Calculated properties

triclinic BiIn3Sn3 in No. 2 was studied in DFT-r2SCAN, where its In–Sn nearest-neighbor distance equals 3.06 Å, its Sn–Bi nearest-neighbor distance equals 3.06 Å and its shortest In–In distance equals 3.07 Å.
tetragonal Ag3Sn4Sr2Zn in No. 115 was studied in DFT-r2SCAN, where its Ag–Sn nearest-neighbor distance equals 2.71 Å, its Zn–Sn nearest-neighbor distance equals 2.77 Å and its Sr–Sn nearest-neighbor distance equals 3.51 Å.
Within r2SCAN+rVV10, monoclinic AlFrS2 in No. 15 is found to have an Al–S nearest-neighbor distance of 2.25 Å and a Fr–S nearest-neighbor distance of 3.69 Å.
Within r2SCAN+rVV10, Gd4ReBr4 in P4/ncc is found to have a Gd–Re nearest-neighbor distance of 2.89 Å and a Gd–Br nearest-neighbor distance of 2.96 Å.
Within r2SCAN+rVV10, monoclinic Cl4IrK in No. 15 is found to have an Ir–Cl nearest-neighbor distance of 2.33 Å and a K–Cl nearest-neighbor distance of 3.01 Å.
tetragonal CuLaP2 in No. 129 was studied in DFT-r2SCAN, where its Cu–P nearest-neighbor distance equals 2.38 Å, its shortest P–P distance equals 2.72 Å and its La–P nearest-neighbor distance equals 3.02 Å.
tetragonal B2Fe2Ti in No. 139 was studied in DFT-r2SCAN, where its shortest B–B distance equals 1.71 Å, its Fe–B nearest-neighbor distance equals 2.16 Å and its Ti–B nearest-neighbor distance equals 2.47 Å.
monoclinic ordered La3AsTe1.5Se0.5 in No. 12 was studied in r2SCAN+rVV10, where its La–As nearest-neighbor distance equals 3.01 Å, its La–Se nearest-neighbor distance equals 3.06 Å and its La–Te nearest-neighbor distance equals 3.26 Å.
Within r2SCAN+U, monoclinic BaF7MgW in No. 14 is found to have a Mg–F nearest-neighbor distance of 1.91 Å, a W–F nearest-neighbor distance of 2.04 Å and a Ba–F nearest-neighbor distance of 2.62 Å.
Within DFT-r2SCAN, tetragonal Al6CaPt in No. 123 is found to have a shortest Al–Al distance of 2.55 Å, a Pt–Al nearest-neighbor distance of 2.55 Å and a Ca–Al nearest-neighbor distance of 3.26 Å.
Within r2SCAN+U, monoclinic Cl2Ni3O10Se4 in No. 12 is found to have a Se–O nearest-neighbor distance of 1.66 Å, a Ni–O nearest-neighbor distance of 2.03 Å and a Ni–Cl nearest-neighbor distance of 2.37 Å.
monoclinic MgPd6Sb2 in No. 12 was studied in DFT-r2SCAN, where its Mg–Pd nearest-neighbor distance equals 2.66 Å and its Pd–Sb nearest-neighbor distance equals 2.67 Å.
Within DFT-r2SCAN, monoclinic NpO5Sr2 in No. 15 is found to have a Np–O nearest-neighbor distance of 1.96 Å and a Sr–O nearest-neighbor distance of 2.45 Å.
trigonal AsLa3Te2 in No. 164 was studied in r2SCAN+rVV10, where its La–As nearest-neighbor distance equals 3.06 Å and its La–Te nearest-neighbor distance equals 3.22 Å.
Within r2SCAN+rVV10, Na2SrBiH in P4/mmm is found to have a Na–H nearest-neighbor distance of 2.42 Å, a Sr–H nearest-neighbor distance of 2.60 Å and a Sr–Bi nearest-neighbor distance of 3.43 Å.
Within r2SCAN+rVV10, triclinic CuC10N2H8I2Cl2 in No. 2 is found to have a H–C nearest-neighbor distance of 1.08 Å, a N–C nearest-neighbor distance of 1.34 Å, a shortest C–C distance of 1.38 Å, a N–Cu nearest-neighbor distance of 1.99 Å, a C–I nearest-neighbor distance of 2.09 Å and a Cu–Cl nearest-neighbor distance of 2.30 Å.
monoclinic Ba3Ga2Mg in No. 14 was studied in DFT-r2SCAN, where its shortest Ga–Ga distance equals 2.61 Å, its Mg–Ga nearest-neighbor distance equals 2.79 Å and its Ba–Ga nearest-neighbor distance equals 3.31 Å.
Ba2Pt4Ga3Ge in P-4m2 was studied in DFT-r2SCAN, where its Pt–Ga nearest-neighbor distance equals 2.58 Å, its Pt–Ge nearest-neighbor distance equals 2.58 Å and its Ba–Pt nearest-neighbor distance equals 3.40 Å.
tetragonal AlBaCuSi2 in No. 119 was studied in DFT-r2SCAN, where its shortest Si–Si distance equals 2.52 Å, its Al–Si nearest-neighbor distance equals 2.56 Å, its Cu–Si nearest-neighbor distance equals 2.56 Å and its Ba–Si nearest-neighbor distance equals 3.35 Å.
hexagonal GaN2Sc4Sn in No. 187 was studied in DFT-r2SCAN, where its Sc–N nearest-neighbor distance equals 2.22 Å, its Sc–Ga nearest-neighbor distance equals 2.94 Å and its Sc–Sn nearest-neighbor distance equals 3.08 Å.
monoclinic CaMg3Zn3 in No. 11 was studied in DFT-r2SCAN, where its shortest Zn–Zn distance equals 2.55 Å, its Mg–Zn nearest-neighbor distance equals 2.70 Å and its Ca–Zn nearest-neighbor distance equals 3.01 Å.
Within DFT-r2SCAN, tetragonal Ca2Ga4PdRh3 in No. 115 is found to have a Rh–Ga nearest-neighbor distance of 2.45 Å, a Pd–Ga nearest-neighbor distance of 2.49 Å and a Ca–Ga nearest-neighbor distance of 3.22 Å.
Cs3Pm2BiSe6 in C2/m was studied in r2SCAN+rVV10, where its Pm–Se nearest-neighbor distance equals 2.96 Å, its Bi–Se nearest-neighbor distance equals 2.97 Å and its Cs–Se nearest-neighbor distance equals 3.57 Å.
orthorhombic BaCa4Mg in No. 51 was studied in DFT-r2SCAN, where its Ca–Mg nearest-neighbor distance equals 3.44 Å and its Ba–Mg nearest-neighbor distance equals 3.92 Å.